First-principles data

Task: estimate the r2SCAN+rVV10 result for WTlOI4 (C2/m).
Answer: mean shortest distance from I to any other atom 2.730 Å

Task: estimate the r2SCAN+D3(BJ) result for Cu2TeI3Br3 (P1).
Answer: mean shortest distance from I to any other atom 2.493 Å

Task: estimate the GGA-PBEsol result for CsYIn2I5Br (P1).
Answer: mean shortest distance from I to any other atom 3.017 Å

Q: What does r²SCAN give for Cs2MgI3Cl (Immm)?
A: The mean shortest distance from I to any other atom is 2.967 Å.

Q: What does r2SCAN+rVV10 give for W2O2I7Br (P1)?
A: The mean shortest distance from I to any other atom is 2.694 Å.

Task: estimate the r²SCAN result for Tl2H2I3Br (Fmm2).
Answer: mean shortest distance from I to any other atom 1.978 Å

Q: What does GGA-PBEsol give for K2I3Cl (P-1)?
A: The mean shortest distance from I to any other atom is 3.008 Å.

Task: estimate the rVV10 result for GaI2 (C2/m).
Answer: mean shortest distance from I to any other atom 2.660 Å